Within transition-state theory on rev-vdW-DF2//r2SCAN+rVV10, the reaction O-H* + HfCp2Cl2 → O-Hf(C5H5)Cl2* + CpH (HfCp2Cl2 = dichlorobis(cyclopentadienyl)hafnium) on methylated amorphous SiO2 (a model of SiOCH), with 2.8 Si-CH3 and 1.4 OH per nm² (1.45 nm² cell, gas at 10 Pa) (remark: this method missed its lab check on sticking probabilities; a lower path may exist; one patch of a glass that a learned potential made; the slab may have a lower form; with estimated vibrations) is found to have a log10 of the rate constant of the reaction from the adsorbed state in s⁻¹ (250 °C) of 0.9.